First-principles data

With RPBE//rev-vdW-DF2, we obtain for HI* → H* + I* on Al-terminated Al3Ti(110) (remark: the saddle has no imaginary mode on a rigid slab) an energy barrier for the surface reaction from the adsorbed initial state of 0.03 eV and a transition-state energy relative to the gas-phase reactant of 0.05 eV. Calculations on dissociation of adsorbed SiO into O* and Si* on Mo(110) at an O precoverage of 10.7 nm⁻² (1.12 nm² cell) with optB88-vdW//rev-vdW-DF2 (remark: the same calculation in rev-vdW-DF2 missed its lab check on clean surfaces' barriers; the layer has a lower arrangement that the search missed; the saddle has no imaginary mode on a rigid slab; the layer rearranges into a higher form than its reference, and a lower one may exist) yield an energy barrier for the surface reaction from the adsorbed initial state of 0.76 eV, a transition-state energy relative to the separately adsorbed products of 1.02 eV and a change in apparent activation energy relative to the clean surface, both measured from the gas phase of 1.27 eV. With rev-vdW-DF2, we obtain for cyclopentadiene dehydrogenation (CpH* → (Cp)* + H*) on Si-terminated TaSi2(10-12) (remark: this method missed its lab check; a much lower path may exist) an energy barrier for the surface reaction from the adsorbed initial state of 1.10 eV and a transition-state energy relative to the gas-phase reactant of -0.19 eV. Calculations on I loss from SiICH3* to give SiCH3* and I* on the Si-terminated (10-11) facet of hexagonal-phase MoSi2 with optB88-vdW//rev-vdW-DF2 (remark: the same calculation in rev-vdW-DF2 missed its lab check) yield an energy barrier for the surface reaction from the adsorbed initial state of 0.34 eV.